We ran r²SCAN on Ag substituting for Cu (next to 10 Cu and 2 Rh) in RhCu8 (I4/mmm) (1 in 24) and found that its lattice constant a is 7.658 Å, its unit cell dimension c is 3.675 Å, its ⟨d⟩ from the doped site to its 12 NNs is 2.614 Å and its per-atom volume change ΔV/V_0 is 1.907 %.
We ran HSE on Ac1 At3 (P63/m) and found that its lattice constant a is 9.282 Å, its unit cell dimension c is 4.963 Å, its volumetric mass density is 7.685 g/cm³, its ⟨d_NN⟩ is 3.499 Å and its shortest interatomic distance is 3.499 Å.
When a Lu-for-Pd substitution (Lu_Pd) (site 1 of 2) in TiAl3-type Pd3In (I4/mmm) (16.7% Lu doping) is calculated with r²SCAN, the lattice constant a is 4.690 Å, the unit cell dimension c is 6.273 Å, the ⟨d⟩ from the doped site to its 12 NNs is 2.935 Å and the per-atom volume change ΔV/V_0 is 7.322 %.
When a Ga-for-Sn substitution (Ga_Sn) in Ca2 Ge1 Sn1 Te4 (P2/m) (1 out of 4) is calculated with r²SCAN, the lattice constant a is 7.675 Å, the length of lattice vector b is 4.414 Å, the unit cell dimension c is 7.762 Å, the ⟨d⟩ from the doped site to its 6 NNs is 3.060 Å and the per-atom volume change ΔV/V_0 is -1.413 %.
We ran r²SCAN on a Zr-for-Ti substitution (Zr_Ti) in Ge1 Ir1 Ti1 (P63/mmc) (1 out of 12) and found that its lattice constant a is 4.342 Å, its unit cell dimension c is 5.512 Å, its ⟨d⟩ from the doped site to its 14 NNs is 2.890 Å and its per-atom volume change ΔV/V_0 is 1.231 %.
When Ba1 O6 Ru2 (Pbam) is calculated with r²SCAN, the lattice constant a is 6.054 Å, the length of lattice vector b is 10.14 Å, the unit cell dimension c is 3.764 Å, the volumetric mass density is 6.261 g/cm³, the ⟨d_NN⟩ is 1.997 Å and the shortest interatomic distance is 1.882 Å.
When a Ta-for-Ti substitution (Ta_Ti) (14-fold site) in Al1 Cu2 In1 Ni2 Ti2 (P-4m2) (1 out of 8) is calculated with r²SCAN, the lattice constant a is 4.246 Å, the unit cell dimension c is 6.067 Å, the ⟨d⟩ from the doped site to its 14 NNs is 2.823 Å and the per-atom volume change ΔV/V_0 is 0.309 %.
When a Mo-for-Nb substitution (Mo_Nb) in C1 N1 Nb1 Ti1 (I41md) (1 out of 8) is calculated with r²SCAN, the lattice constant a is 4.353 Å, the unit cell dimension c is 8.767 Å, the ⟨d⟩ from the doped site to its 6 NNs is 2.197 Å and the per-atom volume change ΔV/V_0 is -0.602 %.